Calculated properties

freestanding (100)-oriented monoclinic ZrO2 (P21/c) thin film with a thickness of 6 cation layers, H2O adsorbed on both faces, 2 per 28 Å² on each | r2SCAN+rVV10 (remark: not checked against measurements) | average metal–oxygen bond distance for surface O bonded to 2 cations 2.03 Å | mean QTAIM charge of surface O with 2 nearest-neighbour cations -1.27 e | average metal–oxygen bond distance for surface O bonded to 4 cations 2.21 Å | mean QTAIM charge of surface O with 4 nearest-neighbour cations -1.36 e | average bond length of surface OH bonded to 1 metal atom 2.11 Å | average q_Bader of surface OH bound to 1 cation -0.67 e